Simulation summary

a shorted capacitor of polar (Pca21) ZrO2 (001) between O-ended IrO2(100) electrodes, 8 cation planes thick, rutile IrO2 strained to fit the film, single domain, polarization counted from cubic fluorite, polarity named as it started, at the interface that the polarization points away from by r2SCAN+rVV10 (remark: not checked against measurements; the film didn't stay uniform, so its phase and any polarization are only the starting ones; an electrode reconstructed; an interface reacted; the film reconstructed here) => areal density of contacts between zirconium in the film and iridium in the electrode 15.0 per nm², closest Zr(film)···Ir(electrode) contact 2.77 angstrom, average length of interfacial contacts between Zr atoms of the film and Ir atoms of the electrode 3.40 angstrom